1. tetragonal Al2RuCa (P4/mmm, #123), with the lattice vectors of CaRuGa2: PBEsol+DMFT largest lasting moment of a d shell in the paramagnet 0.000 μB, largest instantaneous moment of a d shell 1.376 μB, mass enhancement of the quasiparticles 1.039
2. tetragonal ScGeS (P4/nmm, #129): PET-MAD-S 1.6 (machine-learned potential) lowest optical phonon at the zone centre (negative if imaginary) 66.70 cm⁻¹
3. Mo2Ru (I4/mmm): DFT (LDA) volume 14.5 Å³ per atom
4. rhombohedral Zn5S3SeTe (R3m, #160), under biaxial strain of -1.5% in the (10-10) plane: DFT (LDA) volume 20.6 Å³ per atom
5. orthorhombic FeMnB2 (Imm2, #44): DFT-r2SCAN density of states within about 0.2 eV of the Fermi level 0.591 states/eV per atom, mean Fermi velocity 2.652 10⁵ m/s, shear modulus (Hill average) 165.4 GPa, Young's modulus (Hill average) 416.0 GPa, Poisson's ratio (Hill average) 0.258, longitudinal speed of sound in a polycrystal 8.766 km/s
6. tetragonal TaLaAsO (P4/nmm, #129), with the lattice vectors of LaTaPO: DFT-HSE06 (remark: without LO-TO splitting) highest zone-center phonon 467 cm⁻¹
7. trigonal Al2Ga3InN6 (P3m1, #156): PET-OMat-S (machine-learned potential) shear modulus (Hill average) 99.54 GPa, Young's modulus (Hill average) 248.5 GPa, elastic constant C11 306.1 GPa, elastic constant C12 102.3 GPa, elastic constant C13 79.74 GPa, elastic constant C33 345.0 GPa
8. orthorhombic Sr2BaS3 (Immm, #71): DFT-PBEsol volume 29.8 Å³ per atom
9. tetragonal Ga2Mo2LaC (P4/mmm, #123), with the lattice vectors of LaMo2Si2C: DFT-HSE06 density of states within about 0.2 eV of the Fermi level 0.342 states/eV per atom
10. tetragonal barium tin tetrafluoride (P4/mmm, #123): DFT-PBEsol bulk modulus 70 GPa
11. CdBiSbF8 (Cm): PET-MAD-S 1.6+D3(BJ) (machine-learned potential) bulk modulus 42 GPa
12. monoclinic Sc6As2PSe3 (C2/m, #12), +2.4% [100] uniaxial strain, lateral dimensions fixed: PET-OMat-S (machine-learned potential) lowest optical phonon at the zone centre (negative if imaginary) 92.57 cm⁻¹
13. orthorhombic SBr (Aea2, #41), at p = 6 GPa: rVV10 lowest optical phonon at the zone centre (negative if imaginary) 51.38 cm⁻¹
14. MgHfO3 (R-3): AM05 lowest optical phonon at the zone centre (negative if imaginary) 128.3 cm⁻¹, mean electronic relative permittivity 3.906, long-wavelength refractive index (mean over directions) 1.976, birefringence (extraordinary less ordinary index) -0.148
15. orthorhombic ordered MoSi0.5Ge0.5 (Cmmm, #65): DFT (LDA) volume 14.5 Å³ per atom
16. L12 Pt3Co, +3% (001) biaxial strain, out-of-plane dimension fixed: DFT-HSE06 (remark: without LO-TO splitting) highest zone-center phonon 178 cm⁻¹
17. trigonal Al2Ga2N3As (P3m1, #156), at p = 10 GPa: PET-MAD-S 1.6 (machine-learned potential) volume 12.4 Å³ per atom
18. monoclinic CdCsAs (C2/m, #12), with the lattice vectors of CsZnAs: DFT-r2SCAN (remark: doubtful) static dielectric constant 11.2
19. SrAgBi (I41md), at 2 GPa: DFT-HSE06 calculated band gap 0.00 eV
20. cubic Zn3BeTe4 (P-43m, #215), under biaxial strain of +3% in the (001) plane: DFT-HSE06 calculated band gap 2.40 eV
21. cubic PdAuZrMg (F-43m, #216): DFT-r2SCAN (remark: without LO-TO splitting) highest zone-center phonon 249 cm⁻¹
22. tetragonal Al2GaInN4 (I-42m, #121), under biaxial strain of -1.2% in the (001) plane: evGW0@r2SCAN calculated smallest direct gap 3.419 eV
23. orthorhombic zinc diphosphide (Pna21, #33): HSEsol+SOC (remark: without LO-TO splitting) highest zone-center phonon 495 cm⁻¹
24. WMo2Cr (P4/mmm): DFT (LDA) formation energy 0.06 eV per atom